the mean of r2SCAN and BEEF-vdW predicts that oxygen on a monolayer of Re on Tc on Re(0001) at +1% strain has a O adsorption energy at 1/4 ML of -3.63 eV and an energy of swapping the top two layers under oxygen of -0.21 eV/atom. BEEF-vdW (VASP, cutoff ev: 600, free layers: 3, k points: 12, layers: 6, spin orbit: False) gives oxygen on a monolayer of Al on Os on Ir(111) at +1% strain a O adsorption energy at 1/4 ML of -4.63 eV and a upright O vibration at 1/4 ML of 462 cm⁻¹. the mean of r2SCAN and BEEF-vdW predicts that O on 2 ML Co/Ni(111) under -2% strain has a O adsorption energy at 1/4 ML of -2.45 eV, a O adsorption energy from 1/4 to 1/2 ML of -1.50 eV and an energy of swapping the top two layers under oxygen of 0.00 eV/atom. the mean of r2SCAN and BEEF-vdW gives oxygen on a monolayer of Os on Ag(111) at -3% strain a O adsorption energy at 1/4 ML of -3.49 eV, a O adsorption energy from 1/4 to 1/2 ML of -3.18 eV, a O adsorption energy from 1/2 to 1 ML of -2.04 eV, a change in work function at 1/4 ML of -0.27 eV, a upright O vibration at 1/4 ML of 373 cm⁻¹ and an energy of swapping the top two layers under oxygen of 1.2 eV/atom. the mean of r2SCAN and BEEF-vdW predicts that O on Cu–Ni–Cu(111) under -2% strain has a O adsorption energy at 1/4 ML of -1.55 eV, a change in work function at 1/4 ML of 1.2 eV and an energy of swapping the top two layers under oxygen of -0.33 eV/atom. the mean of r2SCAN and BEEF-vdW gives oxygen on Pd(111) at +5% strain a O adsorption energy at 1/4 ML of -1.51 eV, a change in work function at 1/4 ML of 0.57 eV and an energy of swapping the top two layers under oxygen of 0.00 eV/atom. HSE06 (VASP) predicts that oxygen on Pt(111) at -1% strain has a O adsorption energy at 1/4 ML of -0.94 eV and a change in work function at 1/4 ML of 0.18 eV. the mean of r2SCAN and BEEF-vdW predicts that O_ads on (111)-oriented Ir has a O adsorption energy at 1/4 ML of -1.59 eV, a O adsorption energy from 1/4 to 1/2 ML of -1.30 eV, a O adsorption energy from 1/2 to 1 ML of -0.33 eV, a upright O vibration at 1/4 ML of 487 cm⁻¹ and an energy of swapping the top two layers under oxygen of 0.00 eV/atom. the mean of r2SCAN and BEEF-vdW gives O on Pd–Rh–Pd(111) under +4% strain a O adsorption energy at 1/4 ML of -1.31 eV, a upright O vibration at 1/4 ML of 384 cm⁻¹ and an energy of swapping the top two layers under oxygen of -0.23 eV/atom. r2SCAN (VASP, free layers: 2, k points: 12, layers: 4) gives O on Al–Ag–Al(111) under +2% strain a O adsorption energy at 1/4 ML of -4.67 eV and a O adsorption energy from 1/4 to 1/2 ML of -5.03 eV. BEEF-vdW (VASP, free layers: 2, k points: 16, layers: 6) predicts that O adsorbed on monolayer Rh on Au(111) under +1% strain has a O adsorption energy at 1/4 ML of -2.85 eV and a O adsorption energy from 1/4 to 1/2 ML of -2.20 eV. the mean of r2SCAN and BEEF-vdW predicts that O adsorbed on monolayer Ir on Cu(111) under +6% strain has a O adsorption energy at 1/4 ML of -1.90 eV, a O adsorption energy from 1/4 to 1/2 ML of -1.29 eV, a O adsorption energy from 1/2 to 1 ML of -0.23 eV, a change in work function at 1/4 ML of 0.15 eV, a upright O vibration at 1/4 ML of 532 cm⁻¹ and an energy of swapping the top two layers under oxygen of -0.056 eV/atom. r2SCAN (VASP, free layers: 2, k points: 12, layers: 4) predicts that O on Ir–Rh–Ir(111) under -3% strain has a O adsorption energy at 1/4 ML of -1.52 eV. the mean of r2SCAN and BEEF-vdW predicts that chemisorbed O on 1 ML of Re on Ru-covered Pt(111) strained by +2% has a O adsorption energy at 1/4 ML of -3.72 eV, a change in work function at 1/4 ML of 0.00 eV and an energy of swapping the top two layers under oxygen of 0.032 eV/atom. BEEF-vdW (Quantum ESPRESSO, free layers: 3, k points: 12, layers: 6) predicts that O adsorbed on monolayer Rh on Os(0001) under +1.6% strain has a O adsorption energy at 1/4 ML of -1.80 eV and a change in work function at 1/4 ML of 0.63 eV. RPA (GPAW, free layers: 2, k points: 16, layers: 4) predicts that O/Cu(111) (ε = +2.7%) has a O adsorption energy at 1/4 ML of -1.63 eV and a O adsorption energy from 1/4 to 1/2 ML of -0.26 eV.